{"formula": "CsRbBa2AsSb", "sg": "P4mm", "xc": "vdW-DF3-opt2", "remark": "doubtful: it includes the strain energy of another functional's geometry", "alloy formation enthalpy from the P4mm parent compounds Cs2Ba2AsSb and Rb2Ba2AsSb [meV/atom]": 0.724}